{"formula": "CF on unpassivated, bare Ir(111)", "case": "coverage 0.98 per nm², intact", "xc": "RPBE", "shortest bond from adsorbate C to surface Ir [Å]": 2.02}
{"formula": "cyclo[CCCH2CH2CHCHCHCH2] adsorbed on Al/Ir-terminated IrAl(110)", "xc": "rev-vdW-DF2", "shortest bond from adsorbate C to surface Ir [Å]": 2.11, "shortest bond from adsorbate C to surface Al [Å]": 2.14, "longest C-C bond length within the adsorbate [Å]": 1.55}